compound, symmetry, case, theory, remark, result, expt.
Ge7Si5, "P3m1, No. 156", -1.5% (10-10) biaxial strain, r2SCAN, -, strain-induced change in total energy 6.521 meV per atom; average in-plane stress (tensile positive) -3.178 GPa, -
Ta3VO10, "Pm, No. 6", -, LDA, -, unit-cell parameter a 6.585 Å; b-axis length 3.743 Å; cell length c 7.561 Å; mass per unit volume 6.906 g/cm^3; mean NN distance 1.867 Å; cell angle beta (conventional cell) 103.4 deg, -
Ni2SO, "P4/mmm, No. 123", -, PBEsol, doubtful, average volume per atom 10.7 Å³ per atom, -
KCrBi2O7, C2, -, PBEsol, -, ΔEf -1.29 eV per atom, -
Hf2ZrTiS8, P-42m, -, revPBE, -, ΔEf -1.23 eV per atom, -
Ge3Si, R3m, -1.5% biaxial strain in the (0001) plane, PBE0@PBE, -, calculated minimum direct band gap 1.833 eV, -
Hf3Si3N8, "R3, No. 146", -, PBE, without LO-TO splitting, highest phonon wavenumber at q = 0 (without LO–TO splitting) 897 1/cm, -
TiGe, "P-3m1, No. 164", -, r2SCAN, -, calculated band gap Eg 0.00 eV, -
wurtzite BeO, -, uniaxial [0001] strain of -1.6%, PBEsol, -, unit-cell parameter a 2.703 Å; cell length c 4.308 Å; mass per unit volume 3.047 g/cm^3; mean NN distance 1.637 Å; shortest O nearest-neighbour distance 1.637 Å; maximum first-shell bond length around oxygen 1.644 Å, "unstrained BeO (P63mc): density = 3 g/cm³ (fiber); unstrained BeO (hexagonal, P63mc): a = 2.7, c = 4.384 Å"
ordered Ga0.4Al0.6P0.8As0.2, "R3m, No. 160", keeping the In2Al3P4As lattice, PBEsol, -, harmonic average of the effective mass of holes over crystal directions 0.258 mₑ, -
ordered Mg0.25Cd0.25Zn0.5S, "Cm, No. 8", -, HSE06@PBE, -, calculated band gap Eg 3.08 eV, -
Ag2CuSn, "P21/m, No. 11", "under biaxial strain of +2.4% in the (001) plane, other dimensions fixed", PET-OMat-S (machine-learned potential), -, strain-induced change in total energy 10.82 meV per atom; average in-plane stress (tensile positive) 3.794 GPa, -